Crystal, Symmetry, System, Functional, Result, experimental value
Ca₃AsP₂, P6̄2m, -, r2SCAN meta-GGA, lattice constant a 7.722 Å; unit cell dimension c 5.787 Å, -
Pt₂CuAl, P4/mmm, "Co-for-Cu substitution (Co_Cu), 1 in 8", GGA-PBEsol, lattice constant a 3.930 Å; unit cell dimension c 3.521 Å; mean distance between the dopant and its 12 nearest neighbours 2.675 Å; atomic volume change ΔΩ/Ω0 -0.109 %, -
Ti₃TaC₂As₂, P3m1, "N-for-C substitution (N_C) (next to 6 Ti), 1 in 8", r2SCAN meta-GGA, lattice constant a 3.246 Å; unit cell dimension c 11.81 Å; mean distance between the dopant and its 6 nearest neighbours 2.181 Å; atomic volume change ΔΩ/Ω0 -0.396 %, -
TiPtAu, I4mm, -, r2SCAN meta-GGA, lattice constant a 3.359 Å; unit cell dimension c 8.584 Å, -
GaAlP₂, R3̄m, -, HSE06 hybrid DFT, lattice constant a 3.855 Å; unit cell dimension c 38.84 Å; density 3.162 g/cm^3; mean nearest-neighbour distance 2.297 Å; shortest interatomic distance 2.206 Å, -
TiMoS₂Te₂, P6̄m2, "Sb-for-Mo substitution (Sb_Mo), 1 in 4", r2SCAN+rVV10, lattice constant a 3.506 Å; unit cell dimension c 13.12 Å; mean distance between the dopant and its 6 nearest neighbours 2.648 Å; atomic volume change ΔΩ/Ω0 5.369 %, -
Mg₄NiCu, P4/mcc, -, r2SCAN meta-GGA, lattice constant a 6.303 Å; unit cell dimension c 5.238 Å, -
Na₂InBiI₆, R3, "Hf-for-Bi substitution (Hf_Bi), 1 in 4", r2SCAN meta-GGA, lattice constant a 8.025 Å; unit cell dimension c 22.29 Å; mean distance between the dopant and its 6 nearest neighbours 2.905 Å; atomic volume change ΔΩ/Ω0 -1.479 %, -
bcc V, -, -, GGA-PBEsol, lattice constant a 2.958 Å; density 6.536 g/cm^3; mean nearest-neighbour distance 2.562 Å; shortest interatomic distance 2.562 Å, "a = 3.03 Å (bcc), density = 6.1 g/cm³ (bcc)"
In2Ga3Sb5, F222, "S substituting for Sb (next to 4 Ga and 2 Sb), 1 in 15", r2SCAN meta-GGA, lattice constant a 3.188 Å; b lattice parameter 7.888 Å; unit cell dimension c 39.62 Å; mean distance between the dopant and its 6 nearest neighbours 2.852 Å; atomic volume change ΔΩ/Ω0 -0.810 %, -
Zr₆MnSi₂, P6̄2m, "Bi-for-Si substitution (Bi_Si), 25% Bi", r2SCAN meta-GGA, lattice constant a 7.588 Å; unit cell dimension c 3.612 Å; mean distance between the dopant and its 9 nearest neighbours 3.017 Å; atomic volume change ΔΩ/Ω0 3.675 %, -
Mg₅HfAg₄, P4/mmm, -, r2SCAN meta-GGA, lattice constant a 3.176 Å; unit cell dimension c 18.58 Å, -